First-principles data

At the r²SCAN+rVV10 level, a surface Ru atom (bonded to 9 Ru, and to S of the adsorbate; level with the adsorbate-free surface's top heavy atom; one of 3 alike) beside reacted COS (split into CO (on Ru) and S (on Ru)) on clean Ru(0001) (adsorbed at an areal density of 0.99/nm²) (remark: other products may be lower) shows a shortest Ru–Ru bond length of 2.59 Å, a maximum Ru–Ru bond length of 2.86 Å and a Ru–S bond length to the adsorbate of 2.30 Å.